Computed values

Calculations on intact Si–O bond near the amorphous SiO$_2$/amorphous InGaZnO$_4$ interface (0.4 Å into the amorphous InGaZnO4 from interface 1, total charge 0, reaction: among the atoms of Si-O + a free H atom, a step that breaks In-O, In-O and Zn-O and forms In-O, Zn-O, Zn-O and O-H) with LC-ωPBE (remark: one path at one site in one model; not checked against measurements) yield an energy of the initial state relative to the neutral site alone and a free H atom of 0.48 eV.